DFT results

Q: What does PET-OMAD-S (machine-learned potential) give for rhombohedral Pt2Cu3Ga2 [R3m]?
A: The lowest zone-centre optic mode frequency (negative when imaginary) is 38.97 cm-1.

Q: What does GGA-PBEsol give for L12 PtNi3?
A: The D(E) averaged from about 0.2 eV below to about 0.2 eV above EF is 1.631 states/eV per atom, the mean magnitude of the group velocity on the Fermi surface is 2.540 10⁵ m/s, the spin polarization near the Fermi level is -61.28 %, the highest spin magnetic moment among all atomic sites is 0.680 Bohr magnetons, the magnetocrystalline anisotropy K per atom (K > 0 for an easy axis) is 0.000 meV atom⁻¹ and the MCA energy density (+ easy axis, − easy plane) is 0.000 MJ/m³.

Q: What does GGA-PBEsol give for Cd2ZnC10N4O8H14Cl4 [P-1] (remark: doubtful)?
A: The hole conductivity effective mass (directional harmonic mean) is 4.143 m0.

Q: What does GGA-PBEsol give for AgCo4Ni3 [P3m1] (-0.75% biaxial strain in the (0001) plane)?
A: The lattice parameter a is 2.502 Å, the lattice constant c is 16.43 Å, the volumetric mass density is 9.689 g cm⁻³, the mean NN distance is 2.443 Å, the shortest Ag nearest-neighbour distance is 2.502 Å and the maximum distance from Ag to its first-shell neighbors is 2.731 Å.